crystal & symmetry & functional & remark & result \\
\hline
Ti$_{2}$FeCu & P4/mmm, no. 123 & r²SCAN & - & formation energy from the elements -0.2 eV/atom \\
V$_{4}$WAl & Cmmm, no. 65 & r²SCAN & - & V–V nearest-neighbor distance 2.54 Å; V–W nearest-neighbor distance 2.65 Å; V–Al nearest-neighbor distance 2.66 Å \\
Nd(SO4)Cl & P21/c & r²SCAN shifted to the HSE06 gap & 4f levels left out & energy at which direct absorption first reaches 1 per micrometre 6.72 eV; calculated energy difference ΔE (absorption onset minus band gap) 0.46 eV; energy at which direct absorption first reaches 10 per micrometre 7.04 eV; α at 589 nm (direct transitions only) 0.00 per μm; maximum theoretical PV efficiency for a 0.5-micrometer-thick absorber (direct absorption only) 0.0 % \\
HfAs$_{2}$O$_{7}$ & C2/c, no. 15 & r²SCAN & - & b-axis hole effective mass 3.2 m0; hole effective mass at 12° from [10−1] 3.4 m0; hole effective mass at 7° from [101] 20 m0 \\
perovskite LaErO$_{3}$ & - & r²SCAN & - & mean net atomic charge of La from Bader analysis 2.11 e; mean net atomic charge of Er from Bader analysis 2.15 e; mean net atomic charge of O from Bader analysis -1.42 e \\
TiCuGeSi & P4/nmm, no. 129 & r²SCAN & - & Cu–Si nearest-neighbor distance 2.39 Å; Ge–Ge nearest-neighbor distance 2.57 Å; Ti–Si nearest-neighbor distance 2.67 Å \\
Li$_{3}$Mg$_{5}$GeSb$_{3}$ & R3m, no. 160 & r²SCAN & - & mean Li Bader volume 4.0 Å3; mean Mg Bader volume 7.8 Å3; mean Ge Bader volume 54.0 Å3; mean Sb Bader volume 59.4 Å3 \\
NiNb$_{2}$O$_{6}$ & P-1, no. 2 & r²SCAN+U & - & electron effective mass 3.10 m0 \\